Relaxed structures from a DFT study of a free-standing (001) film of 6 cation layers cut from monoclinic (P21/c) ZrO2; 2×1 cell, bare, doped with 2 N for O and 1 O vacancy per 54 Å² cell

They can include metastable forms, forms that only their symmetry keeps from distorting, and reference structures, such as a clean host or a free molecule. Many lattices were held, and may come from another functional. Learned potentials proposed many of the starting structures, and made any amorphous part.

A film (2 N, 45 O and 24 Zr atoms), relaxed in r2SCAN+rVV10:
71
Lattice="10.2594 0 0 0 5.2336 0 0 0 29.5" pbc="T T F"
O 9.271 1.517 7.023
O 4.031 4.378 7.117
O 6.887 4.351 7.104
O 1.056 4.138 7.264
Zr 8.088 0.364 8.041
Zr 5.507 3.395 8.076
Zr 0.121 2.704 8.187
Zr 2.572 4.889 8.33
O 6.73 1.761 8.627
O 1.687 1.528 8.664
O 8.992 4 9.194
O 3.906 3.643 9.516
O 3.889 0.967 9.655
O 9.166 1.352 9.695
O 1.256 3.849 9.92
O 6.357 4.074 9.859
Zr 7.637 2.499 10.52
Zr 2.637 2.323 10.562
Zr 10.005 5.017 10.891
Zr 4.827 5.005 10.986
O 1.278 1.05 11.391
O 6.392 1.163 11.374
O 8.423 3.936 11.863
O 3.284 3.881 12.005
O 8.827 1.345 12.223
O 3.708 1.319 12.265
O 0.551 4.186 12.688
O 5.719 4.191 12.762
Zr 2.149 0.201 13.202
Zr 7.304 0.263 13.177
Zr 4.395 2.848 13.627
Zr 9.54 2.83 13.552
O 0.908 1.611 13.996
O 6.033 1.631 14.015
O 7.985 3.957 14.525
O 2.846 3.966 14.597
O 8.42 1.289 14.829
O 3.289 1.279 14.879
O 0.103 3.616 15.38
O 5.181 3.586 15.535
Zr 1.716 2.39 15.834
Zr 6.871 2.406 15.819
Zr 9.137 5.021 16.198
Zr 3.962 5.06 16.283
O 0.501 0.972 16.619
O 5.625 0.972 16.639
O 2.444 3.884 17.208
O 7.522 3.964 17.158
O 8.017 1.412 17.447
O 2.838 1.337 17.485
O 9.927 4.219 18.01
Zr 1.33 0.137 18.502
Zr 6.549 0.278 18.472
O 4.623 4.485 18.459
Zr 3.434 2.782 18.921
Zr 8.611 2.916 18.858
O 10.229 1.516 19.251
O 5.159 1.601 19.371
O 1.938 3.837 19.797
N 7.123 4.061 19.818
N 2.471 1.222 20.198
O 7.628 1.41 20.167
Zr 4.182 0.18 20.619
O 9.625 3.676 20.661
Zr 0.764 2.195 20.935
O 4.333 3.457 20.979
Zr 6.197 2.658 21.222
Zr 8.349 5.017 21.393
O 5.414 0.915 21.951
O 9.917 0.993 22.026
O 7.309 3.735 22.477

A film (2 N, 45 O and 24 Zr atoms), relaxed in r2SCAN+rVV10:
71
Lattice="10.2594 0 0 0 5.2336 0 0 0 29.4" pbc="T T F"
O 9.174 1.449 7.025
O 6.824 4.309 7.04
O 3.959 4.356 7.083
O 1.008 4.036 7.225
Zr 7.977 0.312 8.047
Zr 5.436 3.365 8.016
Zr 0.028 2.646 8.167
Zr 2.49 4.825 8.305
O 6.625 1.727 8.617
O 1.556 1.435 8.687
O 8.933 3.969 9.157
O 3.841 3.571 9.481
O 3.786 0.906 9.627
O 9.054 1.321 9.704
O 6.307 4.088 9.767
O 1.196 3.805 9.891
Zr 2.552 2.262 10.542
Zr 7.529 2.472 10.507
Zr 4.752 4.944 10.939
Zr 9.944 4.976 10.861
O 1.184 1.032 11.425
O 6.298 1.125 11.366
O 8.395 3.876 11.814
O 3.231 3.813 11.98
O 3.631 1.226 12.247
O 8.74 1.271 12.237
O 5.73 4.032 12.597
O 0.526 4.096 12.632
Zr 7.217 0.188 13.146
Zr 2.081 0.139 13.213
Zr 9.511 2.766 13.512
Zr 4.353 2.782 13.563
O 5.927 1.488 14.037
O 0.812 1.495 14.052
O 7.981 3.903 14.464
O 2.824 3.891 14.583
O 8.327 1.248 14.845
O 3.215 1.254 14.899
O 0.12 3.631 15.296
O 5.272 3.676 15.261
Zr 1.683 2.35 15.849
Zr 6.793 2.367 15.809
Zr 9.076 4.95 16.117
Zr 3.995 4.934 16.252
O 0.353 1.022 16.675
O 5.524 1.054 16.717
O 7.577 3.875 17.091
O 2.388 3.877 17.192
O 7.957 1.271 17.484
O 2.744 1.353 17.633
O 10.005 3.983 17.902
N 4.905 4.042 17.966
Zr 1.206 0.102 18.396
Zr 6.399 0.097 18.404
Zr 8.772 2.672 18.791
Zr 3.54 2.958 18.889
O 4.976 1.357 19.51
N 10.161 1.219 19.577
O 7.376 3.944 19.705
O 2.417 4.471 19.821
O 7.514 1.34 20.243
O 9.817 3.66 20.642
O 2.576 1.839 20.798
O 4.704 3.768 20.762
Zr 3.999 0.404 20.958
Zr 0.622 2.09 21.188
Zr 6.285 2.68 21.269
Zr 8.559 5.078 21.27
O 5.247 1.251 22.224
O 9.831 0.927 22.375
O 7.407 3.888 22.36

A film (2 N, 45 O and 24 Zr atoms), relaxed in r2SCAN+rVV10:
71
Lattice="10.2594 0 0 0 5.2336 0 0 0 29.5" pbc="T T F"
O 9.207 1.457 7.012
O 3.981 4.349 7.098
O 6.84 4.302 7.062
O 1.017 4.06 7.237
Zr 8.015 0.313 8.031
Zr 5.455 3.356 8.04
Zr 0.059 2.647 8.169
Zr 2.513 4.83 8.314
O 6.658 1.716 8.616
O 1.606 1.454 8.668
O 8.944 3.959 9.164
O 3.856 3.576 9.493
O 3.815 0.906 9.649
O 9.092 1.312 9.683
O 6.314 4.057 9.807
O 1.208 3.8 9.898
Zr 7.566 2.457 10.506
Zr 2.577 2.268 10.554
Zr 9.952 4.973 10.862
Zr 4.768 4.94 10.962
O 1.211 1.014 11.398
O 6.316 1.125 11.374
O 8.392 3.884 11.827
O 3.242 3.813 11.989
O 8.76 1.29 12.202
O 3.646 1.236 12.269
O 0.521 4.119 12.645
O 5.717 4.062 12.666
Zr 7.237 0.206 13.149
Zr 2.086 0.142 13.198
Zr 9.502 2.777 13.519
Zr 4.379 2.781 13.598
O 0.86 1.551 14.006
O 5.93 1.478 14.059
O 7.956 3.895 14.487
O 2.822 3.908 14.58
O 8.369 1.233 14.781
O 3.221 1.251 14.929
O 0.098 3.601 15.319
O 5.218 3.635 15.382
Zr 1.657 2.384 15.821
Zr 6.876 2.346 15.854
Zr 3.998 4.986 16.212
Zr 9.007 4.964 16.154
O 0.453 0.948 16.616
O 5.485 1.068 16.76
O 2.441 3.898 17.198
N 7.514 3.882 17.197
N 8.022 1.279 17.46
O 2.768 1.383 17.703
O 10.057 3.964 17.943
O 4.818 4.142 18.079
Zr 1.228 0.074 18.319
Zr 6.554 0.145 18.34
Zr 8.602 2.786 18.701
Zr 3.527 2.935 18.921
O 0.021 1.365 19.44
O 4.994 1.391 19.549
O 2.362 4.415 19.831
O 7.259 3.99 19.856
O 7.598 1.367 20.302
O 9.766 3.724 20.719
O 2.534 1.799 20.772
O 4.622 3.701 20.81
Zr 3.988 0.364 20.914
Zr 0.59 2.134 21.132
Zr 6.23 2.62 21.29
Zr 8.409 5.004 21.403
O 5.234 1.144 22.227
O 9.84 0.941 22.28
O 7.316 3.793 22.488

A film (2 N, 45 O and 24 Zr atoms), relaxed in r2SCAN+rVV10:
71
Lattice="10.2594 0 0 0 5.2336 0 0 0 29.1" pbc="T T F"
O 6.44 4.258 7.014
O 8.69 1.45 7.076
O 3.609 4.551 7.242
O 0.878 3.598 7.271
Zr 5.028 3.384 8.013
Zr 7.465 0.326 8.085
Zr 9.844 2.537 8.269
Zr 2.057 4.677 8.441
O 6.05 1.692 8.755
O 8.71 4.15 8.948
O 0.799 1.046 9.098
O 3.408 3.389 9.542
O 5.894 4.137 9.712
O 3.224 0.748 9.85
O 8.465 1.404 9.768
O 0.804 3.64 9.948
Zr 2.101 2.161 10.747
Zr 6.879 2.403 10.664
Zr 9.579 5.034 10.719
Zr 4.333 4.802 11.041
O 8.104 3.823 11.542
O 5.817 0.916 11.571
O 0.616 1.183 11.819
O 2.936 3.585 12.104
O 8.289 1.101 12.231
O 5.588 3.562 12.349
O 0.239 3.964 12.431
O 3.204 0.998 12.496
Zr 6.994 5.023 13.184
Zr 9.499 2.372 13.269
Zr 1.638 5.058 13.383
Zr 4.26 2.503 13.643
O 8.031 3.478 14.126
O 5.643 1.004 14.261
O 0.568 1.291 14.447
O 3.083 4.037 14.587
O 8.249 0.938 14.772
O 5.586 3.631 15.002
O 0.525 3.932 14.952
O 3.286 1.529 15.342
Zr 7.134 2.398 15.795
Zr 4.548 5.112 15.957
Zr 9.645 0.101 16.077
Zr 1.852 2.852 16.066
O 8.326 3.817 16.737
O 5.673 1.369 16.913
O 0.969 1.209 17.021
N 3.059 4.139 17.312
N 8.334 1.294 17.401
O 0.452 3.914 17.569
O 5.693 4.172 17.618
Zr 6.822 0.421 18.491
Zr 9.237 2.783 18.472
Zr 1.658 5.184 18.664
Zr 4.28 3.321 18.824
O 2.955 1.661 19.383
O 8.066 4.177 19.418
O 0.333 1.379 19.502
O 5.558 1.808 19.502
O 8.059 1.587 20.118
O 2.993 4.326 20.102
O 0.414 4.071 20.232
O 5.543 4.408 20.305
Zr 1.471 2.392 20.938
Zr 9.289 0.172 21.021
Zr 4.37 0.835 20.963
Zr 6.898 3.029 21.072
O 0.111 1.468 22.047
O 2.942 1.66 22.019
O 5.769 1.746 22.059
O 8.123 4.203 22.086

A film (2 N, 45 O and 24 Zr atoms), relaxed in r2SCAN+rVV10:
71
Lattice="10.2594 0 0 0 5.2336 0 0 0 29.3" pbc="T T F"
O 9.181 1.492 6.982
O 3.97 4.328 7.042
O 6.822 4.341 7.063
O 0.998 4.094 7.187
Zr 8.008 0.347 8.023
Zr 5.445 3.374 8.032
Zr 0.041 2.686 8.125
Zr 2.515 4.849 8.253
O 1.598 1.486 8.607
O 6.66 1.753 8.617
O 8.931 3.979 9.154
O 3.853 3.615 9.447
O 3.826 0.938 9.566
O 9.099 1.337 9.656
O 1.197 3.832 9.836
O 6.311 4.1 9.815
Zr 2.543 2.282 10.458
Zr 7.593 2.509 10.494
Zr 4.778 5.01 10.924
Zr 9.963 5.002 10.852
O 1.194 1.052 11.366
O 6.282 1.246 11.388
O 8.358 3.97 11.841
O 3.216 3.848 11.883
O 3.601 1.254 12.149
O 8.75 1.378 12.157
O 0.536 4.137 12.608
O 5.626 4.277 12.778
Zr 2.111 0.139 13.19
Zr 7.264 0.312 13.177
Zr 4.304 2.776 13.397
Zr 9.475 2.808 13.525
O 0.867 1.587 14.008
O 5.96 1.774 14.071
O 7.911 3.92 14.494
N 3.142 3.96 14.637
O 3.243 1.332 14.74
N 8.423 1.254 14.818
O 0.187 3.78 15.242
Zr 1.752 2.512 15.713
Zr 7.038 2.31 15.791
Zr 9.133 5.02 16.166
Zr 3.853 5.196 16.212
O 5.622 0.981 16.592
O 0.35 1.202 16.773
O 7.668 3.839 17.094
O 2.377 4.018 17.206
O 2.845 1.425 17.323
O 7.946 1.238 17.547
O 4.952 3.997 17.632
O 10.061 4.066 18
Zr 6.365 0.148 18.418
Zr 1.279 0.269 18.407
Zr 8.827 2.709 18.798
Zr 3.522 2.993 18.783
O 4.858 1.369 19.344
O 10.002 1.062 19.63
O 7.32 3.87 19.586
O 2.228 1.686 19.828
O 2.316 4.343 19.758
O 7.38 1.218 20.15
O 4.652 3.873 20.438
O 9.724 3.468 20.704
Zr 3.586 0.425 20.978
Zr 6.092 2.589 21.092
Zr 8.396 4.921 21.241
Zr 0.634 1.846 21.336
O 5.037 1.27 22.053
O 2.135 0.872 22.232
O 7.166 3.79 22.25
O 9.505 0.904 22.318

A film (2 N, 45 O and 24 Zr atoms), relaxed in r2SCAN+rVV10:
71
Lattice="10.2594 0 0 0 5.2336 0 0 0 29.3" pbc="T T F"
O 9.179 1.479 6.995
O 3.982 4.347 7.028
O 6.835 4.34 7.038
O 1.019 4.064 7.17
Zr 7.995 0.343 8.031
Zr 5.455 3.379 8.008
Zr 0.037 2.685 8.123
Zr 2.518 4.843 8.239
O 1.57 1.461 8.625
O 6.65 1.757 8.613
O 8.946 3.993 9.136
O 3.857 3.604 9.426
O 3.813 0.932 9.553
O 9.079 1.346 9.684
O 1.206 3.833 9.828
O 6.323 4.117 9.78
Zr 2.543 2.277 10.456
Zr 7.569 2.503 10.51
Zr 9.978 5.01 10.831
Zr 4.776 5 10.895
O 1.197 1.059 11.383
O 6.255 1.248 11.369
O 8.38 3.98 11.807
O 3.234 3.825 11.876
O 3.61 1.229 12.145
O 8.728 1.381 12.223
O 0.554 4.128 12.583
O 5.67 4.221 12.701
Zr 2.122 0.126 13.196
Zr 7.27 0.235 13.185
Zr 4.355 2.742 13.375
Zr 9.488 2.871 13.518
O 0.866 1.561 14.028
O 6.018 1.732 14.092
N 7.95 3.962 14.548
N 3.22 3.939 14.622
O 3.268 1.312 14.724
O 8.485 1.305 14.872
O 0.285 3.82 15.224
Zr 1.784 2.49 15.695
Zr 7.067 2.367 15.812
Zr 9.156 4.963 16.16
Zr 3.896 5.186 16.196
O 5.639 1.026 16.615
O 0.375 1.203 16.754
O 7.692 3.823 17.163
O 2.419 4.017 17.19
O 2.877 1.419 17.309
O 7.986 1.236 17.511
O 5.002 3.992 17.61
O 10.087 4.054 17.963
Zr 6.397 0.159 18.41
Zr 1.309 0.271 18.378
Zr 8.848 2.705 18.803
Zr 3.55 2.993 18.763
O 4.887 1.367 19.339
O 10.033 1.057 19.615
O 7.345 3.876 19.605
O 2.345 4.344 19.737
O 2.257 1.688 19.807
O 7.417 1.228 20.132
O 4.677 3.868 20.427
O 9.754 3.47 20.689
Zr 3.616 0.423 20.958
Zr 6.119 2.593 21.088
Zr 8.422 4.918 21.239
Zr 0.666 1.843 21.32
O 5.072 1.257 22.039
O 2.166 0.873 22.215
O 9.534 0.909 22.305
O 7.198 3.785 22.253

A film (2 N, 45 O and 24 Zr atoms), relaxed in r2SCAN+rVV10:
71
Lattice="10.2594 0 0 0 5.2336 0 0 0 29.3" pbc="T T F"
O 9.24 1.524 6.984
O 4.037 4.326 7.067
O 6.88 4.35 7.102
O 1.059 4.14 7.198
Zr 8.087 0.363 8.03
Zr 0.12 2.707 8.126
Zr 5.503 3.398 8.085
Zr 2.58 4.893 8.262
O 1.695 1.533 8.594
O 6.723 1.756 8.675
O 9.005 3.994 9.164
O 3.926 3.703 9.488
O 3.935 1.025 9.561
O 9.172 1.351 9.642
O 1.286 3.863 9.829
O 6.387 4.128 9.864
Zr 2.645 2.335 10.481
Zr 7.654 2.487 10.499
Zr 10.053 5.006 10.851
Zr 4.832 5.078 10.963
O 1.276 1.076 11.323
O 6.36 1.314 11.563
O 8.43 3.905 11.846
O 3.27 3.953 11.899
O 8.903 1.294 12.123
O 3.683 1.365 12.172
O 0.547 4.148 12.617
O 5.697 4.275 12.734
Zr 7.448 0.128 13.07
Zr 2.134 0.201 13.165
Zr 4.228 2.952 13.548
Zr 9.519 2.753 13.576
O 0.837 1.506 14.076
O 8.031 3.933 14.488
N 2.833 3.998 14.552
O 3.372 1.337 14.747
N 8.105 1.302 14.712
O 5.315 3.493 15.24
O 0.121 3.673 15.333
Zr 1.775 2.442 15.777
Zr 6.94 2.497 15.948
Zr 4.005 5.001 16.141
Zr 9.124 5.087 16.112
O 5.658 0.992 16.567
O 0.363 1.163 16.738
O 7.677 4.006 17.128
O 2.473 3.921 17.181
O 2.894 1.33 17.333
O 7.981 1.378 17.552
O 4.97 4.1 17.873
O 10.088 4.079 17.994
Zr 1.349 0.233 18.396
Zr 6.439 0.206 18.451
Zr 3.557 2.93 18.815
Zr 8.893 2.748 18.866
O 4.926 1.367 19.406
O 10.077 1.114 19.594
O 7.329 3.879 19.638
O 2.326 4.297 19.744
O 2.281 1.624 19.857
O 7.444 1.218 20.188
O 4.571 3.753 20.622
O 9.756 3.474 20.756
Zr 3.625 0.364 21.024
Zr 6.102 2.545 21.155
Zr 0.689 1.826 21.342
Zr 8.392 4.895 21.308
O 5.117 1.153 22.091
O 2.172 0.84 22.261
O 9.555 0.889 22.316
O 7.192 3.745 22.314

A film (2 N, 45 O and 24 Zr atoms), relaxed in r2SCAN+rVV10:
71
Lattice="10.2594 0 0 0 5.2336 0 0 0 29.3" pbc="T T F"
O 6.36 4.325 7.003
O 8.605 1.466 7.115
O 3.504 4.503 7.141
O 0.723 3.68 7.257
Zr 4.95 3.434 7.976
Zr 7.387 0.345 8.135
Zr 9.755 2.571 8.288
Zr 1.978 4.724 8.377
O 5.978 1.758 8.777
O 0.771 1.12 9.05
O 8.582 4.128 9.018
O 3.36 3.472 9.481
O 3.223 0.832 9.676
O 5.859 4.246 9.691
O 8.372 1.374 9.816
O 0.753 3.703 9.931
Zr 6.801 2.492 10.642
Zr 2.054 2.193 10.65
Zr 9.506 5.004 10.792
Zr 4.248 4.901 10.973
O 8.246 3.528 11.572
O 0.545 1.232 11.763
O 5.658 1.175 11.821
O 2.908 3.676 11.972
O 3.138 1.061 12.243
O 8.247 0.882 12.282
O 5.603 3.759 12.28
O 0.239 4.01 12.517
Zr 9.362 2.38 13.139
Zr 4.37 2.448 13.43
Zr 1.665 5.154 13.362
Zr 6.788 5.198 13.446
O 8.15 3.733 14.24
O 0.493 1.437 14.365
O 3.125 3.872 14.451
O 2.941 1.237 14.708
N 5.606 1.235 14.685
O 8.243 1.225 14.786
O 5.61 3.847 14.82
O 0.645 4.16 15.106
Zr 7.099 2.678 15.687
Zr 4.215 5.144 15.744
Zr 1.761 2.54 15.818
Zr 9.542 0.099 16.04
O 7.873 4.31 16.77
O 2.756 4.007 17.033
N 0.452 1.514 17.086
O 3.286 1.424 17.188
O 7.875 1.612 17.435
O 5.306 4.314 17.412
O 0.135 4.16 17.798
Zr 1.761 0.237 18.281
Zr 6.864 0.024 18.434
Zr 4.003 3.023 18.533
Zr 9.515 2.508 18.653
O 5.415 1.542 19.107
O 7.989 3.814 19.356
O 2.907 4.359 19.595
O 0.297 0.861 19.703
O 2.751 1.74 19.716
O 7.946 1.146 20.063
O 5.425 4.131 20.052
O 0.09 3.345 20.526
Zr 4.154 0.498 20.747
Zr 6.675 2.651 20.826
Zr 9.064 4.869 21.064
Zr 1.205 1.747 21.329
O 5.473 1.503 21.831
O 7.751 3.781 22.029
O 2.717 0.71 22.082
O 10.07 0.803 22.297

A film (2 N, 45 O and 24 Zr atoms), relaxed in r2SCAN+rVV10:
71
Lattice="10.2594 0 0 0 5.2336 0 0 0 29.3" pbc="T T F"
O 9.208 1.491 6.991
O 4.007 4.263 7.062
O 6.866 4.323 7.082
O 1.036 4.101 7.192
Zr 8.056 0.33 8.04
Zr 0.084 2.681 8.126
Zr 5.494 3.367 8.07
Zr 2.558 4.851 8.258
O 1.644 1.488 8.616
O 6.695 1.729 8.679
O 8.992 3.97 9.166
O 3.902 0.967 9.519
O 3.918 3.653 9.494
O 9.143 1.33 9.65
O 1.279 3.848 9.824
O 6.381 4.121 9.83
Zr 2.623 2.294 10.444
Zr 7.626 2.463 10.506
Zr 10.036 4.983 10.864
Zr 4.811 5.034 10.952
O 1.251 1.076 11.366
O 6.326 1.276 11.562
O 8.417 3.881 11.834
O 3.239 3.927 11.931
O 3.685 1.342 12.094
O 8.868 1.263 12.121
O 0.535 4.115 12.61
O 5.714 4.163 12.659
Zr 7.414 0.104 13.061
Zr 2.119 0.232 13.156
Zr 4.204 2.872 13.514
Zr 9.496 2.74 13.571
O 0.737 1.432 14.092
O 2.776 3.929 14.505
O 8.016 3.922 14.478
N 3.328 1.279 14.695
N 8.036 1.292 14.706
O 5.26 3.515 15.196
O 0.13 3.671 15.295
Zr 1.762 2.357 15.773
Zr 6.896 2.506 15.944
Zr 4.006 5.053 16.115
Zr 9.12 5.076 16.08
O 5.626 1.014 16.606
O 0.357 1.145 16.747
O 2.496 3.896 17.111
O 7.671 4.013 17.094
O 2.884 1.298 17.356
O 7.972 1.373 17.535
O 4.996 4.074 17.868
O 10.093 4.039 17.964
Zr 1.352 0.185 18.394
Zr 6.453 0.177 18.453
Zr 3.58 2.898 18.78
Zr 8.916 2.703 18.853
O 4.938 1.345 19.401
O 10.085 1.062 19.593
O 7.359 3.839 19.618
O 2.35 4.257 19.708
O 2.294 1.595 19.855
O 7.454 1.178 20.183
O 4.593 3.735 20.606
O 9.787 3.437 20.738
Zr 3.642 0.335 21.011
Zr 6.113 2.519 21.142
Zr 0.709 1.787 21.338
Zr 8.42 4.858 21.29
O 5.116 1.142 22.085
O 2.179 0.777 22.251
O 9.568 0.856 22.309
O 7.212 3.716 22.296

A film (2 N, 45 O and 24 Zr atoms), relaxed in r2SCAN+rVV10:
71
Lattice="10.2594 0 0 0 5.2336 0 0 0 29.4" pbc="T T F"
O 5.955 4.881 7.021
O 8.316 1.896 7.227
O 3.187 0.131 7.368
O 0.343 4.225 7.381
Zr 4.502 3.989 7.993
Zr 6.971 0.859 8.183
Zr 9.396 3.08 8.388
Zr 1.619 0.003 8.542
O 5.708 2.394 8.723
O 8.053 4.517 9.152
O 0.335 1.599 9.263
O 2.78 3.649 9.265
O 5.408 4.837 9.658
O 8.025 1.851 9.946
O 0.307 4.172 10.033
O 2.71 1.093 10.182
Zr 6.625 3.278 10.544
Zr 9.235 0.407 10.849
Zr 1.619 2.761 10.834
Zr 4.186 0.314 11.226
O 5.47 1.891 11.557
O 8.102 4.159 11.758
O 0.553 1.211 11.959
O 3.095 3.858 11.959
O 5.657 4.328 12.283
O 0.61 3.698 12.547
O 8.337 1.328 12.586
O 3.351 1.119 12.984
Zr 4.635 2.776 13.398
Zr 7.227 5.037 13.532
Zr 9.817 2.331 13.603
Zr 1.917 4.919 13.55
O 5.713 1.148 14.453
O 8.502 3.72 14.481
O 1.114 1.384 14.602
N 3.257 3.777 14.683
N 5.969 3.728 14.824
O 8.483 1.039 15.12
O 0.674 3.98 15.116
Zr 7.027 2.362 15.929
Zr 4.775 4.868 15.966
Zr 1.909 2.688 16.139
Zr 9.511 4.9 16.271
O 6.147 0.834 16.992
O 8.522 3.298 17.04
O 0.663 1.173 17.155
O 3.317 1.39 17.178
O 3.242 4 17.243
O 5.769 3.578 17.507
O 0.729 3.698 17.739
O 8.559 0.672 17.902
Zr 2.047 0.077 18.384
Zr 9.646 2.29 18.674
Zr 4.209 2.768 18.728
Zr 6.883 5.041 18.701
O 5.482 1.22 19.468
O 8.092 3.431 19.532
O 0.426 0.556 19.738
O 3.056 4.101 19.749
O 2.906 1.458 19.818
O 5.542 3.841 20.24
O 7.895 0.738 20.41
O 0.224 3.06 20.547
Zr 4.261 0.217 20.998
Zr 6.778 2.33 21.097
Zr 9.16 4.527 21.193
Zr 1.261 1.453 21.381
O 5.511 1.267 22.128
O 2.764 0.478 22.228
O 7.934 3.428 22.246
O 10.155 0.52 22.379
